First-principles data

tetragonal Nb2SrPbO6 (P4/mmm), +1.2% biaxial strain in the (001) plane / r²SCAN / strain normal to the (001) plane: -0.807 %
tetragonal AlCo2La2As (P4mm), +1% biaxial strain in the (001) plane / PBE / strain normal to the (001) plane: -1.104 %
Ba2ZrTiO6 (P4mm), +3% biaxial strain in the (001) plane / PBEsol / strain normal to the (001) plane: -1.982 %
tetragonal ZnCdC4N4S4 (I-4), +1.2% biaxial strain in the (001) plane / PBEsol / strain normal to the (001) plane: -2.314 %
tetragonal Al3RuTi2 (I-4m2), +1.2% biaxial strain in the (001) plane / PBEsol / strain normal to the (001) plane: -1.312 %
rutile-type IrO2, +0.75% biaxial strain in the (001) plane / PBEsol / strain normal to the (001) plane: -0.497 %
PbSnSeTe (P4/mmm), +3% biaxial strain in the (001) plane / PBE / strain normal to the (001) plane: -0.451 %
tetragonal CrMoSr2O6 (P4/mmm), +1% biaxial strain in the (001) plane / LDA (remark: not the ground state) / strain normal to the (001) plane: -0.672 %